formula & space group & theory & remark & result \\
\hline
orthorhombic MnSi$_2$Ti$_2$ & #71 & DFT-r2SCAN & - & mean spins with what they induce (Mn) 2.68 μB \\
orthorhombic PdSrZn$_2$ & #63 & DFT-r2SCAN & - & electrons per atom (filled shells, Pd 4d) 9.7; band centre from the Fermi level (filled shells, Pd 4d) -3.29 eV; electrons per atom (filled shells, Zn 3d) 10; band centre from the Fermi level (filled shells, Zn 3d) -7.35 eV \\
Sr2ZnHfS5 & Cmc21 & r2SCAN shifted to the HSE06 gap & - & calculated onset above band gap 0.50 eV; onset of direct absorption at 10 per μm 3.78 eV; direct absorption at 589 nm 0.32 per μm; efficiency of an ideal solar cell 0.5 μm thick by direct absorption 11.8 % \\
Tl2Sc2ZrSe6 & C2/m & DFT-HSE06 & - & calculated least direct gap 1.97 eV; calculated band gap with spin-orbit coupling 1.23 eV; calculated least direct gap with spin-orbit coupling 1.89 eV \\
tetragonal InTaTi$_2$ & #123 & DFT-r2SCAN & - & quadrupole coupling size (Ta) 2198 MHz; highest NQR line (Ta) 471 MHz; field gradient Vzz (In) -8.01 ×10²¹ V/m²; field gradient's asymmetry (In) 0.00; quadrupole coupling size (In) 150 MHz; highest NQR line (In) 24.9 MHz \\
SmPaGe2O8 & I-4m2 & r2SCAN shifted to the HSE06 gap & - & refractive index at long wavelengths 1.93; electronic permittivity 3.72; refractive index at 589 nm 1.97; birefringence at long wavelengths 0.083; birefringence at 589 nm 0.089; Abbe number 32 \\
Y4BiAs2Se & P2/m & r2SCAN+rVV10 & metallic, and in good metals electrons carry most of the heat & bulk over shear modulus 1.52; longitudinal sound speed 4.77 km/s; transverse sound speed 2.82 km/s; mean sound speed 3.13 km/s; Debye temperature 315 K; minimum lattice thermal conductivity 0.66 W/(m K) \\
triclinic C$_{12}$H$_{10}$ClFN$_2$O$_2$ & #2 & r2SCAN+rVV10 & - & distance to the next valence band 0.03 eV \\
monoclinic C$_2$H$_5$IN$_6$PbS & #14 & r2SCAN+rVV10 & - & electrons per atom (filled shells, Pb 6s) 1.9; band centre from the valence band top (filled shells, Pb 6s) -6.41 eV; electrons per atom (filled shells, Pb 6p) 1.3; band centre from the valence band top (filled shells, Pb 6p) -3.30 eV; electrons per atom (filled shells, C 2p) 2.0; band centre from the valence band top (filled shells, C 2p) -6.52 eV \\
Mg3CuGa2 & Ibam & DFT-r2SCAN & - & mean Bader charge (Mg) 1.49 e; mean Bader charge (Cu) -0.52 e; mean Bader charge (Ga) -1.97 e \\
orthorhombic CaNb$_2$O$_4$ & #57 & DFT-HSE06 & - & calculated band gap 2.09 eV \\
monoclinic Ag$_3$F$_8$ & #14 & DFT-r2SCAN & - & net magnetic moment 0.00 μB per atom \\
tetragonal Si$_2$SnSr$_5$ & #140 & DFT-r2SCAN & - & field gradient Vzz (Sn) -0.85 ×10²¹ V/m²; field gradient's asymmetry (Sn) 0.00; field gradient Vzz (Si) 3.43 ×10²¹ V/m²; field gradient's asymmetry (Si) 0.13 \\
tetragonal Hf$_2$Ni$_9$Ta & #123 & DFT-r2SCAN & - & electrons per atom (filled shells, Hf 5d) 3.2; band centre from the Fermi level (filled shells, Hf 5d) -4.11 eV; electrons per atom (filled shells, Ta 5d) 4.1; band centre from the Fermi level (filled shells, Ta 5d) -4.19 eV; electrons per atom (filled shells, Ni 3d) 8.8; band centre from the Fermi level (filled shells, Ni 3d) -2.96 eV \\
rhombohedral I$_3$Sb & - & r2SCAN+rVV10 & - & mean electron effective mass 1.00 electron masses \\
Na2LiScF6 & P21/c & DFT-HSE06 & - & calculated band gap 9.71 eV \\